{"formula": "orthorhombic CaAu₂", "sg": "No. 74", "xc": "DFT (r2SCAN)", "e-ph coupling constant": 0.324, "300 K electron mean free path [nm]": 12.80}
{"formula": "tetragonal Mn₄Pt₃Ni", "sg": "No. 123", "xc": "HISS", "V/N [A^3/atom]": 14.8}
{"formula": "hexagonal Ru₅Al", "sg": "No. 189", "case": "on the lattice of Cu5Al", "xc": "DFT (r2SCAN)", "ρλ figure of merit for c-axis transport [10⁻¹⁶ Ω m²]": 7.642}
{"formula": "orthorhombic Sr₂MgSbAs", "sg": "No. 36", "xc": "DFT (r2SCAN)", "average electron effective mass [m_0]": 0.34}
{"formula": "tetragonal TiV₂Si₂", "sg": "No. 127", "xc": "DFT-PBEsol", "frequency of the lowest Γ-point optical mode (negative values denote imaginary frequencies) [1/cm]": 120.7, "e-ph resistivity at 300 K (I ∥ ab) [micro-ohm cm]": 44.44, "c-axis electron-phonon resistivity at 300 K [micro-ohm cm]": 29.93, "e-ph coupling constant": 0.202, "300 K electron mean free path [nm]": 7.527}
{"formula": "rhombohedral MgHg₂Zn₂Te₅", "sg": "No. 160", "xc": "PET-MAD-S 1.6 (machine-learned potential)", "remark": "without LO-TO splitting", "highest optical phonon frequency at Γ [1/cm]": 281}
{"formula": "Cu3Au-type Pt₃Mg", "xc": "HISS+SOC", "remark": "doubtful", "DOS within ~0.2 eV of EF [states/eV per atom]": 0.605, "average Fermi velocity [10⁵ m/s]": 5.072}
{"formula": "SrPdCuGe2", "sg": "I-4m2", "xc": "SG4", "computed band gap [eV]": 0.00}
{"formula": "rhombohedral CsAgBr₂", "sg": "No. 166", "xc": "r²SCAN+rVV10+SOC", "remark": "doubtful", "hole effective mass (harmonic mean over directions) [m_0]": 1.024}
{"formula": "Mg2HgZn2Te5", "sg": "R3m", "xc": "DFT-PBEsol", "remark": "without LO-TO splitting", "highest optical phonon frequency at Γ [1/cm]": 281}
{"formula": "YSc3In2N6", "sg": "P2/m", "xc": "DFT-PBEsol", "average electron effective mass [m_0]": 0.26}
{"formula": "orthorhombic Pb₃O₄", "sg": "No. 55", "xc": "DFT (r2SCAN)", "static εr": 22.8, "experiment": "Pb3O4 (P42/mbc): static permittivity = 17.8"}